First-principles data

compound, symmetry, case, theory, remark, result, experimental value
BaSrF4, R-3m, -, GGA-PBE, -, volume 18.7 Å³ per atom, -
W2MoS4Se2, -, 2D sheet, GGA-PBEsol, doubtful, electron affinity 4.07 eV, -
SnSi7, P3m1, -, GGA-PBEsol, -, lattice constant a 3.914 Å; lattice constant c 13.00 Å, -
Al3PAs2, P3m1, "(11-20) surface plane, slab thickness = 8.0 Å", GGA-PBE, -, mean distance to the nearest neighbour 2.406 Å; distance between the film's outermost nuclei 6.605 Å; shortest distance between two atoms 2.338 Å, -
CsCl-type TaW, -, "(110) surface plane, slab thickness = 11.5 Å", EAM (force field), -, surface energy 2.21 J/m², -
In2SeS, P-3m1, "2D sheet, number of layers: 3", vdW-DF-cx, doubtful, electron affinity 5.05 eV, -
InHF2, P4/mmm, "Ti substituting for In, 1 in 8", r²SCAN, doubtful: it includes the strain energy of another functional's geometry, substitution energy -2.40 eV, -
Cd2HgSeTe2, P3m1, "(11-20) surface plane, slab thickness = 4.5 Å", r²SCAN, -, electron affinity 3.68 eV, -
WMoO6, Pm, "2D sheet, number of layers: 1", rVV10, doubtful, ionization potential 8.82 eV, -
TaNb2WRu2, P4mm, "substitutional vanadium impurity at the Ta site, sublattice concentration 1/4", GGA-PBEsol, -, substitution energy 0.30 eV, -
HfPtGe2, Pmn21, "(100) surface, 7.7 Å film", GGA-PBEsol, -, density of states within about 0.2 eV of the Fermi level 0.675 states/eV per atom, -
Cd4As2S, P3m1, "(11-20) surface plane, slab thickness = 4.4 Å", GGA-PBE, -, theoretical smallest direct gap 2.001 eV, -
BaSi2, P6/mmm, "(11-20) surface, 16.4 Å film", GGA-PBE, -, density of states within about 0.2 eV of the Fermi level 0.418 states/eV per atom, -
Cd3FeO4, Fmmm, -, PET-OMat-S (machine-learned potential), not the ground state, volume 15.7 Å³ per atom, -
AlIn2Ga3As6, P31m, -, DFT-LDA, -, energy of mixing from InGaAs2 and AlGaAs2 in the P3m1 structure -4.588 meV/atom, -
tetragonal zirconium(IV) oxide, -, "(100) surface plane, slab thickness = 7.2 Å", PET-OMAD-S (machine-learned potential), -, surface energy 1.12 J/m², "ZrO2 (tetragonal, P42/nmc): mean surface energy = 0.9 J/m² (nanostructure, surface enthalpy, nanocrystalline samples, area from XRD crystallite size, oxide melt solution calorimetry)"